DFT results

Within PBE, a (0001)-oriented epsilon-In$_2$S$_3$ surface (11.9 Å thick film) is found to have an IP of 6.75 eV.
In substituting for Zn (site 1 of 2) in 4H-ZnS (space group P63mc) (6.25% In) was studied in r2SCAN, where its lattice parameter along the a axis equals 3.832 Å, its c lattice constant equals 12.66 Å, its avg. dopant–NN distance (4 neighbors) equals 2.593 Å and its volume change per atom equals 2.866 %.